First-principles data

* RuAs4 (space group P-1): PET-OMAD-S (machine-learned potential) formation energy -0.19 eV/atom
* Ta3Al5 intermetallic (space group Pmmm): r²SCAN formation energy -0.27 eV/atom
* Ta2Zr3CN4 (space group I4/mmm): GGA-PBEsol formation energy -1.38 eV/atom
* Hf2ZrWN4 (space group P2/m): GGA-PBEsol formation energy -1.50 eV/atom
* GaVO4 (space group I-4m2): GGA-PBEsol (remark: doubtful: it includes the strain energy of another functional's geometry) formation energy -2.00 eV/atom
* TaV7N8 (space group Fmm2): LDA formation energy -1.81 eV/atom
* CdZnSSe (space group R3m): GGA-PBEsol formation energy -0.61 eV/atom
* Mg2SSe (space group P3m1): revPBE+D3(BJ) formation energy -1.37 eV/atom
* HfZr3S8 (hafnium zirconium sulfide) (space group Amm2): MACE-MPA-0+D3(BJ) (machine-learned potential) formation energy -1.46 eV/atom
* Zr2Ir3Pt3B2 (zirconium iridium platinum boride) (space group P4mm): GGA-PBEsol (remark: doubtful: it includes the strain energy of another functional's geometry) formation energy -0.62 eV/atom
* HfZr3Si4 (hafnium zirconium silicide) (space group Pmm2): r²SCAN (remark: doubtful: it includes the strain energy of another functional's geometry) formation energy -0.54 eV/atom
* anatase hafnium oxide: SevenNet-l3i5 (machine-learned potential) formation energy -3.56 eV/atom [measured: HfO2 (phase not stated): formation enthalpy -271.5 kcal/mol (298 K)]